Task: estimate the r2SCAN result for Zr4CoNi3Ge4 (I-42m) (remark: doubtful: it includes the strain energy of another functional's geometry).
Answer: ZrCoGe–ZrNiGe mixing energy (P4/nmm endmembers as reference) 5.458 meV atom⁻¹

Q: What does r2SCAN give for Sn substituting for Al in CaNbIr2Al (I-4m2) (1 in 5)?
A: The ΔE_sub is 1.03 eV.